DFT results

| Formula | Symmetry | Theory | Result |
|---|---|---|---|
| Ga4MgP4S | R3m | DFT (LDA) | direction-averaged hole mass mh (harmonic mean) 0.234 m₀ |
| AuCu3O2 | P2 | DFT-PBEsol | direction-averaged hole mass mh (harmonic mean) 0.260 m₀; shear modulus (VRH average) 5.51 GPa; E_VRH 16.29 GPa; Voigt-Reuss-Hill Poisson ratio ν_VRH 0.479; longitudinal sound velocity vl (polycrystalline) 3.969 km/s |
| Cd3Mg3S2Se4 | P3m1 | DFT-r2SCAN | direction-averaged hole mass mh (harmonic mean) 0.517 m₀ |
| Br4Cl2InSr2Tl | Pm | DFT-r2SCAN | direction-averaged hole mass mh (harmonic mean) 2.318 m₀; highest Gamma-point phonon wavenumber of the calculated cell 185.2 cm⁻¹; enthalpy of mixing ΔH_mix from the P21/m end members SrInClBr2 and SrTlClBr2 -0.280 meV per atom |
| Cs2IKO | P4/mmm | DFT-HSE06 | direction-averaged hole mass mh (harmonic mean) 1.016 m₀ |
| Ga3PAsSb | Imm2 | MS-PBEl | direction-averaged hole mass mh (harmonic mean) 0.086 m₀ |
| Bi6O8S | R-3 | optPBE-vdW | direction-averaged hole mass mh (harmonic mean) 1.819 m₀ |
| MgBeSe2 | Cm | DFT-r2SCAN | direction-averaged hole mass mh (harmonic mean) 0.518 m₀ |